Simulation summary

crystal & space group & case & theory & result \\
\hline
intermetallic RuRh$_{3}$ & I4/mmm, tetragonal & neutral Ru-site vacancy, 32-atom cell & MS0 & N(E) within ~0.4 eV of E$_{F}$ 1.135 states/eV per atom \\
tantalum niobium tungsten carbide (Ta$_{2}$NbWC$_{4}$) & P4mm, tetragonal & (110) face, 11.1 Å film & r2SCAN & WF 3.78 eV \\